Simulation summary

O vacancy complexed with added fluorine near the interface of a HfO2 film with its Si(001) substrate, 1.1 Å into the amorphous HfO2 from interface 1, the upper (001) face of Si against HfO2
functional: DFT-r2SCAN
remark: one site in one model; not checked against measurements
binding energy (positive if bound) relative to interstitial F 6.0 Å into the amorphous HfO2 (Fermi level at the VBM of Si): 1.92 eV
binding energy (positive if bound) relative to interstitial F 6.0 Å into the amorphous HfO2 (Fermi level at mid-gap of Si): 1.16 eV